First-principles data

Heusler MnCo2Ti (Fm-3m), on the lattice of MnCo2Sn
functional: r2SCAN meta-GGA
remark: doubtful
density of states within about 0.2 eV of the Fermi level: 0.330 states/eV per atom
mean Fermi velocity: 4.520 10⁵ m/s
spin polarisation near the Fermi level: 78.91 %
largest spin moment on one atom: 3.494 μB